Simulation summary

Formula  Symmetry  Functional  Remark  Result
VSi2O6  C2/c  r2SCAN+U  -  hole mass (at 26° from the normal to the bc plane) 4.7 m_e; hole mass (at 26° from c) 11 m_e
Y4GeAs3  Pm-3m  r²SCAN  -  permittivity at 633 nm (ε1) 4.3; permittivity at 633 nm (ε2) 8.0
Zr3Pt2AuAl3  P-62m  r²SCAN  metallic, and in good metals electrons carry most of the heat  bulk over shear modulus 2.37; longitudinal sound speed 5.05 km/s; transverse sound speed 2.63 km/s; mean sound speed 2.94 km/s; Debye temperature 334 K; minimum lattice thermal conductivity 0.83 W/(m K)
CsSmW2O8  P-3m1  r²SCAN  4f levels left out  energy above hull 44 meV/atom; density 4.87 g/cm³; formation energy with spin-orbit coupling -2.689 eV/atom
Pb4RhSb3O13  R3m  r2SCAN shifted to the HSE06 gap  -  theoretical onset above band gap 1.36 eV; onset of direct absorption at 10 per μm 3.80 eV; direct absorption at 589 nm 0.42 per μm; efficiency of an ideal solar cell 0.5 μm thick by direct absorption 12.4 %
CaIrZn  Imma  r²SCAN  -  permittivity at 633 nm (ε1) -5.5; permittivity at 633 nm (ε2) 17
Li2PbSiSe2S2  C2  r2SCAN shifted to the HSE06 gap + spin-orbit coupling  -  theoretical onset above band gap 0.20 eV; onset of direct absorption at 10 per μm 2.52 eV; direct absorption at 589 nm 4.2 per μm; efficiency of an ideal solar cell 0.5 μm thick by direct absorption 20.4 %
La8Si3Te4S  R-3m  r2SCAN+rVV10  -  permittivity at 633 nm (ε1) 5.9; permittivity at 633 nm (ε2) 7.0
Sc3SnN  Pm-3m  r²SCAN  -  wavelength (dip in reflectance) 570 nm; reflectance (dip in reflectance) 31 %
CmHI2  R3m  r2SCAN+rVV10  -  hole mass (in the ab plane) 1.4 m_e; hole mass (along c) 1.0 m_e
BaIn2F8  C2/m  r²SCAN  -  field gradient Vzz (Ba) 3.09 ×10²¹ V/m²; field gradient's asymmetry (Ba) 0.20; quadrupole coupling size (Ba) 17.6 MHz; highest NQR line (Ba) 8.87 MHz; field gradient Vzz (In) 2.63 ×10²¹ V/m²; field gradient's asymmetry (In) 0.27
C24H35I2NO5  P1  r2SCAN+rVV10  -  nearest neighbours (H–O) 0.98 Å; nearest neighbours (C–H) 1.08 Å; nearest neighbours (C–O) 1.21 Å; nearest neighbours (C–C) 1.39 Å; nearest neighbours (C–N) 1.52 Å; nearest neighbours (C–I) 2.18 Å
ordered YTe0.2S0.8  C2/m  r²SCAN  -  electrons per atom (filled shells, Y 4d) 2.2; electrons per atom (filled shells, Te 5s) 1.6; band centre from the Fermi level (filled shells, Te 5s) -12.94 eV; electrons per atom (filled shells, Te 5p) 4.5; band centre from the Fermi level (filled shells, Te 5p) -4.47 eV; electrons per atom (filled shells, S 3p) 4.6
Ti2Pd2Au2InAl  P-4m2  r²SCAN  -  unscreened plasma energy of free electrons 3.80 eV; least unscreened plasma energy over polarisations 3.33 eV; lowest plasmon 12.52 eV; sunlight absorbed by an opaque piece 48 %; daylight through a 10 nm film 31 %; width of hyperbolic range 0.00 eV
CaMgGe  Pnma  r2SCAN shifted to the HSE06 gap  -  refractive index at long wavelengths 3.98; electronic permittivity 15.8; refractive index at 589 nm 5.31; birefringence at long wavelengths 0.224; birefringence at 589 nm 1.149; onset of direct absorption at 1 per μm 1.09 eV
SrPd6SiAs3  P-6m2  r²SCAN  -  states at the Fermi level per eV per atom of its element (Sr 4d) 0.32; states at the Fermi level per eV per atom of its element (Pd 4d) 0.42; states at the Fermi level per eV per atom of its element (Si 3p) 0.64; states at the Fermi level per eV per atom of its element (As 4s) 0.13; states at the Fermi level per eV per atom of its element (As 4p) 0.59